DFT results

Within PBE+D3(BJ), the neutral Bi vacancy (site 4 of 6) in Bi3Te2Se (P3m1) (36-atom cell, from the pure elements) (remark: doubtful) is found to have a defect formation energy of 2.25 eV.

A neutral Y vacancy in Li3YBi2 (P-3m1) (36-atom cell, from the pure elements) was studied in DFT-PBE, where its defect formation energy equals 3.44 eV.

Within DFT-PBE, neutral H at an interstitial site in Hf4CN3 (Pm-3m) (32-atom cell, from the pure elements) is found to have a defect formation energy of 1.67 eV.

Within DFT-PBE, neutral Li at an interstitial site in nickel diarsenide (NiAs2) (P-1) (30-atom cell, Ni-rich) (remark: doubtful: it includes the strain energy of another functional's geometry) is found to have a defect formation energy of -0.11 eV.

Neutral H at an interstitial site in indium(I) chloride (InCl) (Cmcm) (24-atom cell, In-rich) was studied in DFT-r2SCAN, where its defect formation energy equals 1.42 eV.

The neutral C vacancy in tantalum carbide (TaC) (I4/mmm) (under -1.6% of biaxial strain in the (001) plane, 32-atom cell, C-rich) was studied in DFT-PBEsol (remark: doubtful: it includes the strain energy of another functional's geometry), where its defect formation energy equals 0.79 eV.

Within MACE-MPA-0 (machine-learned potential), a neutral Cs vacancy (site 2 of 2) in Cs4IrPtF12 (P-3m1) (36-atom cell, from the pure elements) is found to have a defect formation energy of 4.44 eV.

The neutral Hf vacancy in hexagonal hafnium diboride (24-atom cell, B-rich) was studied in DFT-PBE, where its defect formation energy equals 2.31 eV.

A neutral Se vacancy in B2CSe (R3m) (28-atom cell, from the pure elements) was studied in PET-OMat-S (machine-learned potential), where its defect formation energy equals 0.56 eV.

Within optB88-vdW, a neutral S-on-W antisite in WMo3S7Se (P3m1) (48-atom cell, from the pure elements) (remark: doubtful: it includes the strain energy of another functional's geometry) is found to have a defect formation energy of 5.91 eV.

Within DFT-PBEsol, a neutral Ga antisite on the In site (next to 3 As and 1 P) in GaIn3PAs3 (Pmm2) (32-atom cell, from the pure elements) is found to have a defect formation energy of -0.21 eV.

Within DFT-r2SCAN, the neutral Os vacancy (6-fold site) in Os2Zr (P6_3/mmc) (36-atom cell, Os-rich) (remark: doubtful: it includes the strain energy of another functional's geometry) is found to have a defect formation energy of 3.09 eV.

A neutral Te antisite on the Mo site in MoWTe4 (P-6m2) (24-atom cell, from the pure elements) was studied in optB88-vdW (remark: doubtful: it includes the strain energy of another functional's geometry), where its defect formation energy equals 3.21 eV.

A neutral O interstitial in SrPbTi2O6 (Pmm2) (30-atom cell, from the pure elements) was studied in DFT-PBE, where its defect formation energy equals 1.14 eV.

A neutral native O interstitial in AlInMgO4 (R3m) (28-atom cell, from the pure elements) was studied in MACE-MPA-0 (machine-learned potential), where its defect formation energy equals 1.52 eV.

Within DFT-PBEsol, the neutral O vacancy (site 7 of 8) in SnGeSi2O8 (Pm) (48-atom cell, from the pure elements) is found to have a defect formation energy of 3.34 eV.

A neutral C antisite on the B site (next to 5 B and 1 C) in rhombohedral B13C2 (30-atom cell, C-rich) was studied in rSCAN (remark: doubtful: it includes the strain energy of another functional's geometry), where its defect formation energy equals 0.04 eV.

A neutral S antisite on the W site in VWS4 (Amm2) (under -3% of biaxial strain in the (10-10) plane, 24-atom cell, from the pure elements) was studied in SevenNet-0 (machine-learned potential) (remark: doubtful: it includes the strain energy of another functional's geometry), where its defect formation energy equals 5.19 eV.

A neutral Ga antisite on the Sb site (site 1 of 5) in In2Ga3Sb5 (R3m) (30-atom cell, from the pure elements) was studied in DFT-PBEsol, where its defect formation energy equals 1.02 eV.

Within SevenNet-0 (machine-learned potential), the neutral Si vacancy (site 2 of 5) in Si5GeN8 (Pm) (28-atom cell, from the pure elements) is found to have a defect formation energy of 11.03 eV.

A neutral Sn vacancy (site 1 of 2) in Sn (P63/mmc) (32-atom cell, from the pure elements) was studied in DFT-PBEsol, where its defect formation energy equals 1.80 eV.

A neutral Se vacancy (3-fold site) in Sb4Se3Te3 (P-1) (30-atom cell, from the pure elements) was studied in r2SCAN+D3(BJ), where its defect formation energy equals 1.60 eV.

Within DFT-r2SCAN, a neutral Li interstitial in cubic BaF2 (Fm-3m) (24-atom cell, F-rich) (remark: doubtful: it includes the strain energy of another functional's geometry) is found to have a defect formation energy of 2.10 eV.

Within revPBE, a neutral Al vacancy in LiAlBr4 (Cmmm) (48-atom cell, from the pure elements) (remark: doubtful: it includes the strain energy of another functional's geometry) is found to have a defect formation energy of 6.15 eV.

Within DFT-PBEsol, the neutral Ga vacancy in Al3GaN4 (P-43m) (32-atom cell, from the pure elements) is found to have a defect formation energy of 7.60 eV.

The neutral S vacancy in zinc blende cadmium sulfide (F-43m) (32-atom cell, Cd-rich) was studied in DFT-PBE, where its defect formation energy equals 1.40 eV.

The neutral S vacancy in NbLiSO (Pmm2) (32-atom cell, from the pure elements) was studied in PET-MAD-S 1.6 (machine-learned potential), where its defect formation energy equals 1.99 eV.

Within r2SCAN+rVV10, a neutral Fe-on-Ni antisite (next to 4 Fe, 4 Ni and 4 Zn) in Fe2Ni3Zn (Pmmm) (36-atom cell, from the pure elements) (remark: doubtful: it includes the strain energy of another functional's geometry) is found to have a defect formation energy of 0.55 eV.

The neutral O vacancy (next to 1 Mg, 2 Si and 1 Zn) in ZnMgSiO4 (Imma) (28-atom cell, from the pure elements) was studied in optB88-vdW (remark: doubtful: it includes the strain energy of another functional's geometry), where its defect formation energy equals 6.12 eV.

Within DFT-PBEsol, the neutral Co vacancy in CoRuSi2 (P2_1) (32-atom cell, from the pure elements) is found to have a defect formation energy of 1.23 eV.

The neutral S vacancy (site 3 of 6) in HgCd5S6 (Pm) (24-atom cell, from the pure elements) was studied in DFT (LDA) (remark: doubtful: it includes the strain energy of another functional's geometry), where its defect formation energy equals 2.39 eV.

A neutral Cu interstitial in BAlSb2 (R3m) (28-atom cell, from the pure elements) was studied in DFT (LDA) (remark: doubtful: it includes the strain energy of another functional's geometry), where its defect formation energy equals 1.43 eV.